{"compound": "alpha-TiY₂O₅", "method": "r²SCAN", "elongation ratio of the Wulff shape": 1.115, "flatness of the Wulff polyhedron": 1.25, "relative area of the most exposed facet family in the Wulff construction [%]": 52, "area-averaged γ of the equilibrium crystal shape (ECS) [J m-2]": 1.06, "formation energy at a particle size of 5 nm [eV atom⁻¹]": -3.619, "ECS sphericity": 0.86}